First-principles data

Crystal & System & Functional & Remark & Isotropic ¹⁷⁷Hf hyperfine coupling a [MHz] & Axial ¹⁷⁷Hf hyperfine coupling b (A∥ = a + 2b) [MHz] \\
\hline
monoclinic hafnium oxide & Agᵢ defect, charge +2, spin 1/2, about Ci symmetry, nucleus: Hf with 7 O at 2.04 to 2.22 Å, 2.99 Å from the atom with the most spin, mean of 2 alike & HSE06 & hardly checked against measurements for such a metal; the isotropic part lacks core polarization & -5.93 & -0.27 \\